Computed values

r2SCAN gives GeSb2S4 (R3m) (remark: doubtful: it includes the strain energy of another functional's geometry) an E_f of -0.20 eV/atom.
LAK gives tetragonal C1 Ge2 Sn1 Zr2 (I-4m2, #119) an E_f of -0.01 eV/atom.